Simulation summary

the reaction NH3* + Cl* → NH2* + HCl* on Mo(110) precovered with 8.9 Cl per nm² (1.12 nm² cell) was studied in optB88-vdW//rev-vdW-DF2 (remark: the same calculation in rev-vdW-DF2 missed its lab check on clean surfaces' barriers; the barrier may be too high, as the path starts above the reactants' lowest state; the layer rearranges into a higher form than its reference, and a lower one may exist), where its reverse activation barrier from the separately adsorbed products equals 0.56 eV.